First-principles data

## Rb2NaMgF6 (space group Fm-3m), Li incorporated on the Mg sublattice, 1 in every 4 substituted
DFT (PBEsol) results
substitution energy E_sub: 5.79 eV

## (100) Hf4AlP surface (space group I422), thickness t = 16.3 Å
DFT-LDA results
remark: doubtful: it includes the strain energy of another functional's geometry
E_surf: 2.68 J m-2

## Pd3Te2 (space group Cmcm), (100) surface, 5.8 Å film
PET-OMat-S (machine-learned potential) results
E_surf: 0.45 J m-2

## (010) Pb5SSe3Te surface (space group Cm), thickness t = 6.5 Å
HSE06 hybrid DFT results
computed band gap E_g: 1.13 eV

## Sr3TiAl2O9 (space group P-3m1)
MACE-MPA-0 (machine-learned potential) results
K_0: 157 GPa

## sodium peroxide (NaO) (space group P63/mmc)
DFT (PBEsol) results
ΔE_f: -1.07 eV per atom
observed: Na2O2 (P-62m): formation enthalpy -504.6 kJ/mol (298 K)

## Ca2PbI6 (space group P-31m)
MACE-MPA-0+D3(BJ) (machine-learned potential) results
C44: 3.28 GPa
Voigt-Reuss-Hill Poisson ratio ν_VRH: 0.303

## barium cuprate (BaCuO2) (space group P3121), neutral vacant Ba site, 36-atom supercell
r2SCAN meta-GGA results
N(E) within ~0.4 eV of E_F: 0.500 states/eV per atom